DFT results

ωB97X-D3(BJ) run on gaseous Se(OH)(OtBu)⁺, doublet, cation of: (tert-butoxo)(hydroxo)selenium finished: distance from the Se centre to the nearest ligand O atom = 1.693 Å, longest Se(center)–O(ligand) distance = 1.711 Å, oxygen–selenium–oxygen angle = 98 °